formula  method  remark  result
orthorhombic SiS₂ (010) on top of trigonal La₂O₂Se (01-11)  r2SCAN+rVV10  -  W_sep 0.31 J/m2; minimum distance across the interface d_min 3.20 angstrom; interfacial dipole energy -0.29 eV
Y5Si3 on Si(111), with segregated Se  r²SCAN  -  interfacial energy γ -0.51 J/m2
tetragonal AgGaSe₂ (101)/chalcopyrite MgGeAs₂ (101) interface, fit 2  r2SCAN+rVV10 with dielectric-dependent hybrid r2SCAN band edges  this method missed its lab check  valence band offset ΔEv (positive if lower in the substrate) -0.30 eV; conduction band offset ΔEc (positive if lower in the substrate) -0.38 eV
cubic ZrO₂ (110)/orthorhombic SrCO₃ (101) interface  r2SCAN+rVV10 with HSE06 band edges  -  valence band offset ΔEv (positive if lower in the substrate) 0.90 eV; conduction band offset ΔEc (positive if lower in the substrate) -0.51 eV
cubic SiC₂N₄ (110) on top of orthorhombic BaCu₂S₂ (100)  r2SCAN+rVV10  -  W_sep 0.37 J/m2; minimum distance across the interface d_min 2.07 angstrom; interfacial dipole energy 1.32 eV
WSi₂ on ZnS (110)  r²SCAN  -  interfacial energy γ 1.93 J/m2
A15 W (110) on top of cubic BeSe (110)  r2SCAN+rVV10  -  minimum distance across the interface d_min 2.41 angstrom; interfacial dipole energy -0.51 eV
1L-WS₂ channel with an a-Al₀.₅Ga₀.₅O₀.₉₁N₀.₃₉ dielectric  r²SCAN  a learned potential made the glass; this method failed its lab check  ρ (insulator) 3.972 g cm⁻³; relative permittivity of the insulating film at optical frequencies 3.515